When the reaction MoO2I2* → MoOI2* + O* on Mo(321) precovered with 10.8 H per nm² (1.11 nm² cell) is calculated with harmonic transition-state theory on r²SCAN+rVV10//rev-vdW-DF2 (remark: the same calculation in rev-vdW-DF2 missed its lab check on clean surfaces' barriers; the layer rearranges into a higher form than its reference, and a lower one may exist; it may split as it lands; may be too fast, as any rise to the separated fragments isn't counted), the log10 of the forward rate coefficient in s⁻¹ at 200 °C is 6.5, the log10 of the forward rate coefficient in s⁻¹ at 300 °C is 7.7 and the log10 of the forward rate coefficient in s⁻¹ at 400 °C is 8.5.

We ran B3LYP-D4/C-PCM on the third transition state in the aqueous cleavage of the Ge-Ge bond of Ge(GeH3)(OH)F-GeH3 (a cluster model of germanium) by F⁻ (3 further explicit waters, etchant at 1 mol/L, associative path; at this point: H transfer) and found that its Ge–Ge distance to the leaving group is 4.416 Å and its absolute value of the imaginary frequency is 1294 cm^-1.

We ran rev-vdW-DF2 on CH₃NC(CH₃)NCH₂ on Ru(10-15) with 3.0 preadsorbed O atoms per nm² (A = 1.35 nm²) (remark: this method missed its lab check on clean surfaces) and found that its energy of adsorption (negative = exothermic) is -3.39 eV and its change in adsorption energy relative to the clean surface (positive = weaker binding) is 0.35 eV.

We ran HSE on P on Ga's site in zinc-blende GaP in F-43m (charge +1, spin 1/2, about C3v symmetry) and found that its total gallium spin population is 0.13 electrons and its total phosphorus spin population is 0.87 electrons.

We ran r²SCAN on Cᵢ in cubic GaAs (global-minimum configuration found for each charge state) and found that its P_min (q = +1, EF at VBM), lowest principal value of the elastic dipole tensor Pij (P > 0 for expansion) is -2.1 eV, its intermediate principal value of the elastic dipole tensor (positive = expansive) for charge state +1, Fermi level at the VBM is 7.5 eV and its highest principal component of the elastic dipole tensor, P_max (charge state +1, Fermi level at the valence band maximum, positive for expansion of the host) is 15.5 eV.

When Co in P6₃/mmc, hexagonal (uniaxial strain εzz, z ⊥ (11-20), εxx = εyy = εxy = 0) is calculated with GGA-PBEsol (remark: past the first instability in PBEsol), the volume strain εV in tension at ε = 12% is 12.0 %, the volume strain εV in tension at ε = 15% is 15.0 %, the volume strain εV in tension at ε = 18% is 18.0 %, the volume strain εV in tension at ε = 21% is 21.0 %, the volume strain εV in tension at ε = 24% is 24.0 % and the volume strain εV in tension at ε = 27% is 27.0 %.

We ran HSE06 on r²SCAN geometries on an O atom (bonded to 1 In and 2 Zn at 1.88 to 2.07 Å) in amorphous In-Ga-Zn oxide (In:Ga:Zn = 1:3:2) (defect-free, quenched sample 8) (remark: such values missed their lab check; a learned potential made the glass) and found that its ¹⁷O QCC (C_Q) is 5.62 MHz.

When RuO₄ on bare, buckled-dimer Si₀.₅Ge₀.₅(100) with p(2×2) periodicity (molecular adsorption, coverage 0.82 nm⁻²) is calculated with HSE06-D3//r²SCAN+rVV10 (remark: the same calculation in r2SCAN+rVV10 missed its lab check; not fully relaxed; partly dissociated, with a bond stretched by over 18%; the gap nearly closes, so it's sensitive to the cell and method; one random arrangement of the alloy; at best metastable, as a reacted form is lower in r2SCAN+rVV10), the adsorption energy, defined as E(adsorbate/surface) − E(surface) − E(free adsorbate) is -6.74 eV.

We ran r²SCAN+rVV10 on the reaction O-H* + O-Nb(NtBu)(NEt2)2* → (O)2Nb(NtBu)(NEt2)* + HNEt2 (later ligand exchange; following O-H* + Nb(NtBu)(NEt2)3 → O-Nb(NtBu)(NEt2)2* + HNEt2; the grafted Nb is bonded to one O of the surface) on OH-terminated amorphous SiO₂ (4.1 OH nm⁻²) (simulation cell of area 1.45 nm²) (remark: may be largely strain; one patch of a glass that a learned potential made) and found that its zero-point energy correction to ΔE, products separated is 0.02 eV.

We ran r²SCAN+rVV10 on wz-ZnS with a cation-site Cd concentration of 16.7% (σ = 0, single SQS configuration, Zn₄₀Cd₈S₄₈) and found that its Bader charge of Zn (average) is 0.97 e, its Bader charge of Cd (average) is 0.93 e and its Bader charge of S (average) is -0.97 e.

We ran RPBE on F diffusion along the Σ11 (113)[1-10] symmetric tilt grain boundary in bcc W (remark: the same calculation in r2SCAN missed its lab check) and found that its energy of substitutional F relative to the lowest-energy F configuration there is 0.74 eV and its interstitial fluorine energy relative to the most stable fluorine state there is 0.00 eV.

We ran GGA-PBEsol on sodium and boron co-doped zinc blende ZnO, 4.17 at.% Na and 4.17 at.% B on the cation sublattice (σ = 0, single SQS configuration, Zn₄₄Na₂B₂O₄₈) (remark: not checked against measurements) and found that its lattice constant a is 4.518 Å.